Calculated properties

PBEsol ΔSCF on HSE06 geometries run on HfO₂/SiO₂/(001) Si heterostructure, Hf atom (bonded to 5 O at 1.98 to 2.25 Å; 2.0 Å from the defect's centre; 2.7 Å into the amorphous HfO2 from the SiO2/HfO2 interface nearest the channel's upper face) at an O vacancy (charge 0; 3.5 Å into the amorphous HfO2 from the SiO2/HfO2 interface nearest the channel's upper face) in a stack (remark: atoms' shifts narrowly missed their lab check; one small model of the interface; without the defect, a final state kept from drawing electrons into an empty level; a final state kept from drawing electrons into an empty level; the frozen core made Hf's shifts 21% too large in test molecules) finished: XPS binding-energy shift of Hf 4f from the same atom's defect-free value = -0.57 eV, Hf 4f ΔBE, initial-state part (with defect minus without, same atom) = -0.16 eV, final-state component of the Hf 4f CLS vs. the same atom in the defect-free cell = -0.41 eV
rev-vdW-DF2 run on subsurface interstitial O under the Ru/Si-terminated CsCl-type RuSi(110) surface, the most weakly bound atom of an adsorbed layer of 9.6 O atoms/nm² (7 per cell), with the others left on the surface, most stable site 2.15 to 4.3 Å deep (remark: the layer reconstructs the surface, and other reconstructions may be lower; a whole plane shifted sideways, so it may depend on the slab's size) finished: vertical position of O above the clean surface's outermost atoms = -2.97 Å, O–Si nearest-neighbour distance = 1.77 Å, O–Ru nearest-neighbour distance = 2.07 Å, r(O···O) to the closest other O in the layer = 4.57 Å, QTAIM charge of O = -1.50 e
r²SCAN with semicore states run on amorphous multicomponent oxide with In, Ga and Zn cations in a mole ratio of 4:1:1, In atom (bonded to 4 O at 2.06 to 2.09 Å), defect-free, quenched sample 7 (remark: such values missed their lab check, which had only other elements; a learned potential made the glass) finished: C_Q(¹¹⁵In) = -184 MHz
DFT (r2SCAN) run on rock-salt magnesium oxide, migration of the Cr interstitial, path: the lowest for long-range travel, charge +1 (remark: the supercell may bias an open shell's anisotropy; not checked against measurements) finished: rate of change of the diffusion barrier with equibiaxial tensile strain in the (001) plane, lowest value over orientations = -290 meV/%, strain derivative of the migration barrier for biaxial strain in the (001) plane (tensile positive), maximum over orientations = 136 meV/%, lowest (signed) strain coefficient of the migration energy among orientations, under uniaxial tension along [110] = -169 meV/%, largest (most positive) strain coefficient of the migration energy among orientations, under uniaxial tension along [110] = 64 meV/%
RPBE run on Al diffusion along the coincidence interface of Cu(111) with Al-terminated wurtzite AlN(0001), matched at 13:9 surface cells, rotated by 13.9°, AlN strained by -2.2% and -2.2% (remark: the same calculation in r2SCAN missed its lab check; an idealized interface) finished: E_seg relative to the most stable bulk Cu site (negative = bound) = 0.00 eV
r²SCAN+rVV10 on rev-vdW-DF2 geometries run on bare rutile SnO2(110), ordered monolayer of the thiol C11H25NS (R-SH → RS* + H*, R = 11-aminoundecyl, H* on a surface anion), 2.33 molecules per nm², 1 per cell (remark: not checked against measurements; sensitive to the slab's thickness) finished: grafting energy per molecule from the vapour onto the ungrafted surface (favourable when negative) = -3.14 eV
CCSD(T)//ωB97X-D3(BJ) run on formation of PtH(CH₂CHCH₂)₂Br from Pt(CH₂CHCH₂)₂ and HBr by gas-phase oxidative addition (remark: the same calculation in ωB97M-V missed its lab check on transition metals' reaction enthalpies; the path may end in a higher isomer of the product) finished: heat of reaction ΔH at 298 K = -15.7 kJ/mol
DD-PBE0 run on Cl-for-O substitution in amorphous In-Ga oxide with 3 In to every 1 Ga, at an O site originally bonded to Ga at 1.89 Å, Ga at 1.98 Å, In at 2.15 Å, In at 2.45 Å, Fermi level at the conduction band minimum, against ½Cl2 and ½O2 (remark: a learned potential made the glass; not checked against measurements; one site in one model; includes a lasting rearrangement of the glass) finished: formation energy in charge state +1 = 2.17 eV
HSE06 ΔSCF on r²SCAN+rVV10 geometries run on clean β-Ga₂O₃(010) surface, surface Ga atom (bonded to 3 O, and to C of the adsorbate; 0.1 Å above the adsorbate-free surface's top heavy atom) beside reacted GaEt3 (split into C4H10Ga (on O) and C2H5 (on Ga)), coverage 0.73 per nm² (remark: its lab check passed, but had no case like this; the surface is metastable, as it has a lower form; its calibration, in a metal, may not carry over; other products may be lower) finished: Ga 2p3/2 core-level binding energy (CLBE, from the surface's pre-adsorption vacuum level, aligned to one measured peak) = 1122.69 eV
harmonic transition-state theory on RPBE//rev-vdW-DF2 run on the reaction Hf(NH3)Cp2Cl2* → Hf(HCl)(NH2)Cp2Cl* on Hf/N-terminated HfN(100) (remark: an adsorbate's ring lies on the surface, and has nearly left its metal; the barrier may be far too high, as the path may not begin at the reactant's lowest pose; only an estimate, as no saddle converged) finished: log10 of the reverse rate coefficient in s⁻¹ at 300 °C = -2.3
RPBE//r²SCAN+rVV10 run on H/β-Si₃N₄(10-10) (1.5 adatoms per nm² on the initially bare surface), reaction 1/2 H2(g) → H(surface), 1.32 nm² cell (remark: not checked against measurements) finished: coverage-averaged reaction energy, 0 → this coverage = -1.44 eV
PBEsol ΔSCF on r²SCAN+rVV10 geometries run on a-SiO₂ terminated by OSi(CH3)3 (2.1 nm⁻²) and OH (2.1 nm⁻²), surface C atom (bonded to 3 H, and to O of the adsorbate; 0.1 Å above the adsorbate-free surface's top heavy atom) beside reacted atomic O (turned into CH3O (with CH3 from the slab, on Si)), coverage 0.69 per nm² (remark: its lab check passed, but had no case like this; one small patch, and a learned potential made the glass; the surface is metastable, as it has a lower form; other products may be lower) finished: C 1s core-level binding energy (CLBE, from the surface's pre-adsorption vacuum level, aligned to one measured peak) = 291.18 eV
r²SCAN ΔSCF on r²SCAN+rVV10 geometries run on bare GaN(10-10), surface Ga atom (bonded to 3 N, and to C of the adsorbate; 0.1 Å above the adsorbate-free surface's top heavy atom) beside reacted AlMe2(OiPr) (split into C4H10AlO (on Ga and N) and CH3 (on Ga)), coverage 1.01 per nm² (remark: its lab check passed, but had no case like this; other products may be lower) finished: Ga 2p3/2 BE shift from the substrate signal = -0.05 eV, initial-state term of ΔE_B(Ga 2p3/2) relative to the substrate line = -0.17 eV, core-hole screening contribution to the Ga 2p3/2 BE shift relative to the substrate signal = 0.12 eV
PBE0-D3(BJ) on r²SCAN+rVV10 geometries run on Zn₂SiO₄ with an amorphous structure, reaction Zn-O + H2 → Zn-H + H-O of one molecule with one Zn-O bond, at one 3.36 Å bond picked for a low transition state, with the attacked Zn bonded to 3 O, and the leaving O to 1 Si and 2 Zn at angles of 65°, 113° and 139° to the bond (remark: barely checked against measurements; a learned potential made the glass; other bonds change too; probably about 0.2 eV too low, to judge by coupled cluster on molecules; the search is unsure in glasses with a metal; reducing the cations instead may be far more favourable; the attacked bond doesn't fully break; a higher saddle may lie on the way) finished: ΔE‡ relative to the molecule's lowest minimum beside the bond = 0.29 eV
hybrid DFT (HSE06) run on H interstitial in the interfacial region of Al₂O₃ on In-terminated (001) InP, 0.7 Å into the amorphous Al2O3 from interface 2, the lower cation-terminated (001) face of InP against Al2O3, bonded to 1 O at charge +1, bonded to 1 In at charge -1 (remark: one site in one model; one charge is only metastable; includes a wider rearrangement of the stack; its depth differs with its charge; this method missed its lab check; includes rebonding) finished: configuration-coordinate difference ΔQ between the +1 and -1 charge states = 18.3 amu^½ Å
r²SCAN+rVV10 run on perovskite BaTiO₃ with 1 La and 1 Na both substituting for Ba per 8 formula units, lowest arrangement found, stress-free, space group Cm, pseudocubic axes a ≤ b ≤ c (remark: this method missed its lab check; the cell is polar, so this may be a frozen ferroelectric's response; its force constants are noisier than usual) finished: soft-mode wavenumber along a = 81 cm⁻¹, soft-mode frequency (E ∥ b) = 85 cm⁻¹, frequency of the soft mode polarized along c = 85 cm⁻¹, soft-mode fraction of the ionic dielectric tensor component ε_ion,aa = 0.12, Δε_soft/ε_ion along b = 0.13, soft-mode fraction of the ionic dielectric constant along c = 0.13